Ag interstitial migration in cubic Sc₂O₃ (path: the lowest for long-range travel, charge +1) was studied in DFT-r2SCAN (remark: a rival form or path lies close; not checked against measurements), where its migration barrier at a hydrostatic volumetric strain of -1.5% equals 1.342 eV, its migration barrier at a hydrostatic volumetric strain of +1.5% equals 1.211 eV, its activation energy for migration in the most favorable orientation, (001) biaxial strain of -2% equals 1.307 eV, its activation energy for migration in the most favorable orientation, (001) biaxial strain of +2% equals 1.132 eV, its lowest migration barrier over all orientations with uniaxial stress along [110] giving -1% strain equals 1.238 eV and its lowest migration barrier over all orientations with uniaxial stress along [110] giving +1% strain equals 1.222 eV.
Within DFT-r2SCAN, Sb interstitial migration in InP (path: the lowest for long-range travel, charge +1) (remark: a rival form or path lies close; this method missed its lab check) is found to have a migration barrier at a hydrostatic volumetric strain of -1.5% of 1.035 eV, a migration barrier at a hydrostatic volumetric strain of +1.5% of 1.071 eV, an activation energy for migration in the most favorable orientation, (001) biaxial strain of -2% of 1.205 eV, an activation energy for migration in the most favorable orientation, (001) biaxial strain of +2% of 1.155 eV, a lowest migration barrier over all orientations with uniaxial stress along [110] giving -1% strain of 1.079 eV and a lowest migration barrier over all orientations with uniaxial stress along [110] giving +1% strain of 1.054 eV.
Within DFT-r2SCAN, Be-vacancy-assisted migration of Be-site Mg in wurtzite BeO (path: the lowest for long-range travel within one plane, charge -2) (remark: a rival form or path lies close; not checked against measurements) is found to have a migration barrier at a hydrostatic volumetric strain of -1.5% of 1.721 eV, a migration barrier at a hydrostatic volumetric strain of +1.5% of 1.713 eV, an activation energy for migration under -2% biaxial strain in the (001) plane of 1.658 eV, an activation energy for migration under +2% biaxial strain in the (001) plane of 1.784 eV, a lowest migration barrier over all orientations with uniaxial stress along [100] giving -1% strain of 1.649 eV and a lowest migration barrier over all orientations with uniaxial stress along [100] giving +1% strain of 1.705 eV.
Pd migration by the interstitial mechanism in anatase TiO2 [I41/amd] (path: the lowest for long-range travel, charge +2) was studied in DFT-r2SCAN (remark: not checked against measurements), where its migration barrier at a hydrostatic volumetric strain of -1.5% equals 1.443 eV, its migration barrier at a hydrostatic volumetric strain of +1.5% equals 1.315 eV, its activation energy for migration under -2% biaxial strain in the (001) plane equals 1.330 eV, its activation energy for migration under +2% biaxial strain in the (001) plane equals 1.369 eV, its lowest migration barrier over all orientations with uniaxial stress along [100] giving -1% strain equals 1.296 eV and its lowest migration barrier over all orientations with uniaxial stress along [100] giving +1% strain equals 1.307 eV.
Within DFT-r2SCAN, Co interstitial migration in monoclinic ZrO₂ (path: the lowest for long-range travel along one line, charge +2) (remark: a change of spin could lower the barrier; a rival form or path lies close; the supercell may bias an open shell's anisotropy; not checked against measurements) is found to have a migration barrier at a hydrostatic volumetric strain of -1.5% of 3.308 eV, a migration barrier at a hydrostatic volumetric strain of +1.5% of 3.126 eV, an activation energy for migration under -2% biaxial strain in the (001) plane of 3.400 eV, an activation energy for migration under +2% biaxial strain in the (001) plane of 3.023 eV, an Em under [100] uniaxial stress at -1% strain of 3.215 eV and an Em under [100] uniaxial stress at +1% strain of 3.240 eV.
In migration by the interstitial mechanism in θ-Al2O3 [C2/m] (path: the lowest for long-range travel along one line, charge +1) was studied in DFT-r2SCAN (remark: a rival form or path lies close; not checked against measurements), where its migration barrier at a hydrostatic volumetric strain of -1.5% equals 0.890 eV, its migration barrier at a hydrostatic volumetric strain of +1.5% equals 1.104 eV, its activation energy for migration under -2% biaxial strain in the (001) plane equals 0.955 eV, its activation energy for migration under +2% biaxial strain in the (001) plane equals 0.975 eV, its Em under [100] uniaxial stress at -1% strain equals 0.977 eV and its Em under [100] uniaxial stress at +1% strain equals 1.019 eV.
Within DFT-r2SCAN, Cr migration by the interstitial mechanism in BN [F-43m] (path: the lowest for long-range travel, charge +2) (remark: not checked against measurements) is found to have a migration barrier at a hydrostatic volumetric strain of -1.5% of 2.344 eV, a migration barrier at a hydrostatic volumetric strain of +1.5% of 2.222 eV, an activation energy for migration in the most favorable orientation, (001) biaxial strain of -2% of 2.360 eV, an activation energy for migration in the most favorable orientation, (001) biaxial strain of +2% of 2.120 eV and a lowest migration barrier over all orientations with uniaxial stress along [110] giving +1% strain of 2.227 eV.
O-vacancy-assisted migration of O-site Cl in ZrSiO₄ [I4₁/amd, tetragonal] (path: the lowest for long-range travel, charge +1) was studied in DFT-r2SCAN (remark: not checked against measurements), where its migration barrier at a hydrostatic volumetric strain of -1.5% equals 4.089 eV, its migration barrier at a hydrostatic volumetric strain of +1.5% equals 4.087 eV, its activation energy for migration under -2% biaxial strain in the (001) plane equals 4.097 eV, its activation energy for migration under +2% biaxial strain in the (001) plane equals 3.937 eV, its lowest migration barrier over all orientations with uniaxial stress along [100] giving -1% strain equals 4.097 eV and its lowest migration barrier over all orientations with uniaxial stress along [100] giving +1% strain equals 4.057 eV.